Calculated properties

At the HSE06 with spin-orbit coupling where it matters, averaged at 300 K, over all directions level, AlZnAsSe (space group R3m, No. 160) shows a mean hole mass in HSE06 of 0.50 mₑ.